With MACE-MPA-0 (machine-learned potential), we obtain for Ti2V2C3 (space group R3m) (at 6 GPa) a volume per atom of 10.4 Å³ per atom.